## trigonal In3NAs2 (#156), ε_[0001] = -1.5%, uniaxial
DFT-HSE06 results
calculated band gap: 0.00 eV

## cubic Nb2MnRu (#225)
PET-OMat-S (machine-learned potential) results
Voigt–Reuss–Hill shear modulus: 66.00 GPa
Young's modulus E in the Hill approximation: 178.9 GPa
elastic stiffness constant C11: 302.1 GPa
elastic stiffness constant C12: 158.6 GPa
elastic stiffness constant C44: 62.42 GPa
Voigt-Reuss-Hill Poisson ratio ν_VRH: 0.355

## SrRhSn (P4/nmm)
SevenNet-l3i5 (machine-learned potential) results
cell volume per atom: 27.3 Å^3/atom

## orthorhombic Mg6La4CdAg (#42)
HSEsol results
near-Fermi-level density of states (DOS, window half-width ≈ 0.4 eV): 0.656 states/eV per atom